ordered Mg0.75Zn0.25Ge2 (R-3m) by PBEsol → K0 56 GPa
Hf2CrN (R-3m) by PET-OMat-S (machine-learned potential) → K0 120 GPa
Pb2AsI (R-3m) by PET-OMAD-S (machine-learned potential) → K0 36 GPa
Ta2ZrWC3 (R3m) by PBEsol → K0 285 GPa
HfZrRu2As2 (P-4m2) by PET-OMAD-S (machine-learned potential) → K0 158 GPa
Ga4B2N4AsP (Cm) by PET-MAD-S 1.6+D3(BJ) (machine-learned potential) → K0 176 GPa
MgCdSSe (P6_3mc) by PET-OMat-S (machine-learned potential) → K0 48 GPa
InAlPBi (P222_1) by r2SCAN → K0 54 GPa